First-principles data

Crystal; System; Method; Remark; Result
adsorbate-free Al (111) facet; O atom (bonded to 3 Al of the surface) of reacted Mo(CO)6 (split into C6MoO5 (on Al) and O (on Al)), surface coverage 0.91 nm⁻²; r2SCAN+rVV10; other products may be lower; "smallest r(O–Al) to a substrate atom 1.81 Å; d_max(O–Al) to the surface 1.83 Å; Δz above the uppermost heavy atom of the adsorbate-free surface 0.8 Å"
clean amorphous Al2O3 surface; "surface O atom (bonded to 2 Al; 3.7 Å below the adsorbate-free surface's top heavy atom) beside reacted MeOH (split into CH3O (on Al) and H (on O)), surface coverage 0.90 nm⁻²"; r2SCAN+rVV10; "one small patch, and a learned potential made the glass; other products may be lower"; "smallest bonded O–Al distance 1.69 Å; longest O–Al bond length 1.70 Å"